SnSrS2(110) surface in Pmn21, 11.7 Å film by HSE12 -> calculated bandgap 1.06 eV
Ag6YMg5 in P2/m by optB86b-vdW -> calculated bandgap 0.00 eV
CuYSe2(11-20) surface in P3m1, 4.0 Å film by AM05 -> calculated bandgap 1.97 eV
AlB2-type BaGa2 in P6/mmm, (11-20) surface, 4.4 Å film by HSE06 -> calculated bandgap 0.00 eV
YWN3 in Cmcm, (001) surface, 6.0 Å film by r2SCAN -> calculated bandgap 2.41 eV
Au2Ni4Si7, (001)-oriented film, about 8 Å thick by HSE06 -> calculated bandgap 0.00 eV
ordered W0.25Mo0.75SeTe in Cm, 2D sheet, 3 layers by HSE06+D3 -> calculated bandgap 0.62 eV
AlRhFeHf, (110)-oriented film, about 9 Å thick by PBEsol+DMFT -> calculated bandgap 0.00 eV
Ga5PAs2Sb2 in I-4m2, (100) surface, 4.1 Å film by SOGGA -> calculated bandgap 0.83 eV
TaZrC, (110)-oriented film, about 9 Å thick (on the ordered crystal's own axes) by HSE06 -> calculated bandgap 0.00 eV
CoFe3Mn in Cm by HSEsol -> calculated bandgap 0.00 eV
SnSi8C in Cm, (010) surface, 5.6 Å film by r2SCAN -> calculated bandgap 0.00 eV
RhSb in Pnma, (001) surface, 12.6 Å film by HSEsol -> calculated bandgap 0.00 eV
Sn2NiLa6(111) surface in Fm-3m, 5.9 Å film by PBEsol -> calculated bandgap 0.00 eV
AuIr2La3Mg3 in P-62m by HSE06 -> calculated bandgap 0.00 eV
RhTlFr2F6(110) surface in Fm-3m, 13.1 Å film by PBEsol -> calculated bandgap 1.42 eV
Ti2ZrC3 in I4/mmm by HSEsol -> calculated bandgap 0.00 eV
PtTa(001) surface in Pmma, 14.9 Å film by rev-vdW-DF2 -> calculated bandgap 0.00 eV; vs experimental value: bulk PtTa (phase not stated): band gap 0 eV (a metal, no gap)
ordered Cd0.2Zn0.8Se0.4Te0.6(010) surface in Cm, 4.2 Å film by HSE06 -> calculated bandgap 3.12 eV
AuNb3 in P4/mmm by PBEsol -> calculated bandgap 0.00 eV; vs experimental value: AuNb3 (phase not stated): band gap 0 eV (a metal, no gap)
ordered Hg0.2Zn0.8Te in I-4m2 by r2SCAN+D3(BJ)+SOC -> calculated bandgap 0.85 eV
ZnCaBa4(110) surface in P4/mmm, 8.7 Å film by HSE06 -> calculated bandgap 0.00 eV
FePdSb4 in P21/c by HISS -> calculated bandgap 0.00 eV
Ta2ZnO6(100) surface in Imm2, 5.6 Å film by HISS -> calculated bandgap 6.16 eV; vs experimental value: bulk Ta2ZnO6 (Pbcn): band gap 4.36 eV